{"formula": "CoCu7Al2", "sg": "Pm", "xc": "DFT (PBEsol)", "ρ_calc [g cm⁻³]": 7.774, "mean nearest-neighbor separation [angstrom]": 2.482, "a-axis length [angstrom]": 4.524, "cell length b [angstrom]": 2.599, "unit-cell parameter c [angstrom]": 10.25, "∠(a, c) of the conventional cell [°]": 98.69}
{"formula": "TaMnNi3Rh3", "sg": "Amm2", "xc": "DFT (r2SCAN)", "ρ_calc [g cm⁻³]": 11.47, "mean nearest-neighbor separation [angstrom]": 2.590, "a-axis length [angstrom]": 3.782, "cell length b [angstrom]": 7.498, "unit-cell parameter c [angstrom]": 7.358, "mean interatomic distance between rhodium and its 12 nearest neighbouring atoms [angstrom]": 2.648}
{"formula": "Cs4Ca2Cl4IBr3", "sg": "Amm2", "xc": "hybrid DFT (HSE06)", "ρ_calc [g cm⁻³]": 3.364, "mean nearest-neighbor separation [angstrom]": 3.079, "a-axis length [angstrom]": 7.718, "cell length b [angstrom]": 7.720, "unit-cell parameter c [angstrom]": 18.56, "average I nearest-neighbor distance [angstrom]": 3.170}
{"formula": "TaCr2S6", "sg": "P-31m", "xc": "r2SCAN+D3(BJ)", "ρ_calc [g cm⁻³]": 4.722, "mean nearest-neighbor separation [angstrom]": 2.387, "a-axis length [angstrom]": 5.846, "unit-cell parameter c [angstrom]": 5.671, "mean interatomic distance between tantalum and its 6 nearest neighbouring atoms [angstrom]": 2.435, "mean interatomic distance between chromium and its 6 nearest neighbouring atoms [angstrom]": 2.381}
{"formula": "CuAuAgZn4", "sg": "P2/m", "xc": "DFT (r2SCAN)", "ρ_calc [g cm⁻³]": 9.608, "mean nearest-neighbor separation [angstrom]": 2.524, "a-axis length [angstrom]": 7.321, "cell length b [angstrom]": 4.276, "unit-cell parameter c [angstrom]": 7.456, "∠(a, c) of the conventional cell [°]": 111.1}
{"formula": "LaY3Bi2AsTe", "sg": "C2/m", "xc": "DFT (r2SCAN)", "ρ_calc [g cm⁻³]": 6.971, "mean nearest-neighbor separation [angstrom]": 3.075, "a-axis length [angstrom]": 15.31, "cell length b [angstrom]": 8.820, "unit-cell parameter c [angstrom]": 8.854, "∠(a, c) of the conventional cell [°]": 125.1}
{"formula": "PbTiO3", "sg": "P21/m", "xc": "HSE06+D3", "ρ_calc [g cm⁻³]": 7.340, "mean nearest-neighbor separation [angstrom]": 1.978, "a-axis length [angstrom]": 6.882, "cell length b [angstrom]": 3.098, "unit-cell parameter c [angstrom]": 7.119, "∠(a, c) of the conventional cell [°]": 115.4, "expt.": "PbTiO3 (P4mm): density = 7.94 g/cm³"}
{"formula": "Li4SO3H4", "sg": "Pm", "xc": "hybrid DFT (HSE06)", "ρ_calc [g cm⁻³]": 1.619, "mean nearest-neighbor separation [angstrom]": 1.376, "a-axis length [angstrom]": 4.668, "cell length b [angstrom]": 5.258, "unit-cell parameter c [angstrom]": 4.705, "∠(a, c) of the conventional cell [°]": 96.55}